First-principles data

| compound | space group | theory | maximum phonon frequency ω_max at the Gamma point (no NAC) [cm⁻¹] |
|---|---|---|---|
| monoclinic CaFeLaNiO6 | Pc, monoclinic | r²SCAN | 575 |